pristine Pt(111), Al atom (in AlCl2; bonded to 2 Cl, and to 2 Pt of the surface) of the adsorbed product of the step AlCl3 → AlCl2* + Cl*, coverage 0.94 per nm²
functional: RPBE ΔSCF on r2SCAN+rVV10 geometries
remark: not checked against measurements; the program warned about the relaxation's electronic state; the product may have lower forms
core-level Al 2p3/2 binding-energy shift (relative to Al bonded to 3 Cl in gaseous AlCl3, after adding the adsorbate-free surface's work function): -3.72 eV

bare Ru(0001), Al atom (bonded to N, and to 3 Ru of the surface) of intact adsorbed AlH3(NMe3), coverage 0.99 per nm²
functional: PBEsol ΔSCF on r2SCAN+rVV10 geometries
remark: not checked against measurements
core-level Al 2p3/2 binding-energy shift (relative to Al bonded to 3 H and N in gaseous AlH3(NMe3), after adding the adsorbate-free surface's work function): -0.08 eV

bare NiAl(110), surface Al atom (bonded to 6 Ni and 2 Al, and to Cl of the adsorbate; 0.1 Å above the adsorbate-free surface's top heavy atom; one of 4 alike) beside intact adsorbed NbCl5, coverage 1.08 per nm²
functional: PBEsol ΔSCF on r2SCAN+rVV10 geometries
remark: its lab check passed, but had no case like this
core-level Al 2p3/2 binding-energy shift (relative to the substrate's own line): 0.40 eV

hydroxylated (-111) surface of monoclinic HfO2 with 2.3 terminal and 2.3 bridging OH groups per nm², Al atom (in AlClHO; bonded to O and Cl, and to 2 O of the surface) of the adsorbed product of the step O-AlMeCl* + H2O → O-AlCl(OH)* + CH4 (earlier: AlMe2Cl monomer binds at O-H and loses Me as CH4), coverage 0.76 per nm²
functional: r2SCAN ΔSCF on r2SCAN+rVV10 geometries
remark: not checked against measurements; the product may have lower forms
core-level Al 2p3/2 binding-energy shift (relative to Al bonded to 2 C and Cl in gaseous AlMe2Cl): -0.86 eV
initial-state part of the Al 2p3/2 shift (relative to Al bonded to 2 C and Cl in gaseous AlMe2Cl): 0.20 eV
final-state (screening) part of the Al 2p3/2 shift (relative to Al bonded to 2 C and Cl in gaseous AlMe2Cl): -1.06 eV

Ir(111) with a quarter monolayer of O adsorbed at fcc hollows in a (2×2) pattern, Al atom (bonded to 3 H and N) of intact adsorbed AlH3(NMe3), coverage 0.98 per nm²
functional: PBEsol ΔSCF on r2SCAN+rVV10 geometries
remark: not checked against measurements; at best metastable, as a reacted form is lower
core-level Al 2p3/2 binding-energy shift (relative to Al bonded to 3 H and N in gaseous AlH3(NMe3), after adding the adsorbate-free surface's work function): -0.78 eV